With HSE06, we obtain for ordered Hf₀.₅Zr₁.₅Cu in P4mm a near-Fermi-level density of states (DOS, window half-width ≈ 0.2 eV) of 0.445 states/eV per atom.